First-principles data

At the DFT (r2SCAN) level, V<sub>3</sub>Mo<sub>3</sub>Al<sub>2</sub> [R32] shows a μ_0M_s of 0.11 T and a spin polarization at E<sub>F</sub> of -42 %.